First-principles data

I$_{2}$Mn$_{2}$Te (space group P$\bar{3}$m1, #164) by r2SCAN+rVV10 => ρ$_{calc}$ 5.49 g/cc, energy of cohesion 3.16 eV atom⁻¹
Ca3AsN (space group Im-3) by r2SCAN => ρ$_{calc}$ 3.26 g/cc, formation energy ΔE$_{cp}$ relative to the most competing phases -143 meV per atom, energy of cohesion 4.08 eV atom⁻¹
LuSeI (space group Pmmn) by vdW-DF3-opt2 => ρ$_{calc}$ 6.41 g/cc, formation energy ΔE$_{cp}$ relative to the most competing phases -3 meV per atom
thorium nitride bromide (ThNBr) (space group P4/nmm, #129) by r2SCAN => ρ$_{calc}$ 8.02 g/cc, energy of cohesion 6.26 eV atom⁻¹
OS$_{2}$W (space group Pmn2$_{1}$, #31) by r2SCAN+D4 => ρ$_{calc}$ 6.46 g/cc, formation energy ΔE$_{cp}$ relative to the most competing phases 484 meV per atom
LaPt$_{3}$Zn$_{2}$ (space group P6/mmm, #191) by r2SCAN => ρ$_{calc}$ 13.17 g/cc, formation energy ΔE$_{cp}$ relative to the most competing phases -34 meV per atom, energy of cohesion 4.91 eV atom⁻¹, Fermi-level density of states 0.39 per eV per atom
silver metasilicate (Ag$_{2}$SiO$_{3}$) (space group P2$_{1}$2$_{1}$2$_{1}$, #19) by r2SCAN+rVV10 => ρ$_{calc}$ 6.11 g/cc, formation energy ΔE$_{cp}$ relative to the most competing phases 9 meV per atom, energy of cohesion 4.88 eV atom⁻¹; vs observed: density = 6070 kg/m³ (orthorhombic)
Ca5Pd2Sb (space group I4/mcm) by r2SCAN => ρ$_{calc}$ 3.98 g/cc, formation energy ΔE$_{cp}$ relative to the most competing phases 24 meV per atom, energy of cohesion 3.41 eV atom⁻¹, Fermi-level density of states 0.46 per eV per atom
BLiO$_{4}$Si (space group Pc, #7) by r2SCAN => ρ$_{calc}$ 2.77 g/cc, formation energy ΔE$_{cp}$ relative to the most competing phases -4 meV per atom, energy of cohesion 6.17 eV atom⁻¹
HfLuPt$_{2}$ (space group Pmmn, #59) by r2SCAN+rVV10 => ρ$_{calc}$ 15.92 g/cc, formation energy ΔE$_{cp}$ relative to the most competing phases 28 meV per atom, energy of cohesion 7.14 eV atom⁻¹, Fermi-level density of states 0.51 per eV per atom
Ra3MgS3Br2 (space group P63/mcm) by r2SCAN => ρ$_{calc}$ 5.93 g/cc, formation energy ΔE$_{cp}$ relative to the most competing phases 81 meV per atom, energy of cohesion 4.10 eV atom⁻¹
sodium yttrium bromide (Na$_{3}$YBr$_{6}$) (space group C2/m, #12) by r2SCAN+rVV10 => ρ$_{calc}$ 3.58 g/cc, formation energy ΔE$_{cp}$ relative to the most competing phases 16 meV per atom, energy of cohesion 3.58 eV atom⁻¹